- trigonal Al₂AsGaP₂ (space group #156): DFT (PBEsol) volume 21.1 Å³ per atom
- ZnFePBr, sheet: DFT-LDA (remark: not the ground state) density of states within about 0.2 eV of the Fermi level 0.497 states/eV per atom, spin polarisation near the Fermi level -55.60 %, largest spin moment on one atom 2.695 μB
- monoclinic Se₁₀Ta₃V (space group #6): revPBE volume 28.3 Å³ per atom
- orthorhombic Al₂NbO₈Ta (space group #30), +1.5% (100) biaxial strain: r2SCAN meta-GGA volume 10.2 Å³ per atom
- B2 AlFe, +2.4% (001) biaxial strain: DFT-LDA magnetic moment 0.36 μB per atom
- YVAs2 (space group P4/mmm), -3% biaxial strain in the (001) plane: MACE-MPA-0 (machine-learned potential) volume 19.8 Å³ per atom
- tetragonal Au₄HfS₄ (space group #121): DFT (PBE) formation energy -0.30 eV per atom
- tetragonal Al₃As₂P (space group #119), [100] axis strained uniaxially by +2.25%: GW (G0W0@PBE) calculated smallest direct gap 2.337 eV
- rhombohedral CdSeSnTe (space group #160): r2SCAN meta-GGA (remark: doubtful) density of states within about 0.2 eV of the Fermi level 0.086 states/eV per atom
- tetragonal O₅SnW (space group #107): DFT (PBE) volume 19.4 Å³ per atom
- Sr3Ir2S7 (space group C2/m): PET-OMat-S (machine-learned potential) bulk modulus 62 GPa
- tetragonal Al₅CoNbTi (space group #123): DFT (PBE) volume 15.2 Å³ per atom
- orthorhombic Ni₃Pd (space group #59): SevenNet-l3i5 (machine-learned potential) elastic Debye temperature 342.9 K
- orthorhombic Ag₂AsLi₂Sb₃Sn₂ (space group #42), -0.8% (100) biaxial strain: PET-OMat-S (machine-learned potential) energy relative to the unstrained cell 0.679 meV/atom, mean in-plane stress, positive in tension -0.492 GPa
- Cs4As3Cl3 (space group Cm), -2% biaxial strain in the (001) plane: r2SCAN meta-GGA volume 41.2 Å³ per atom
- BrCaH, nanosheet: r2SCAN+D3(BJ)-ATM+SOC electron effective mass 0.58 electron masses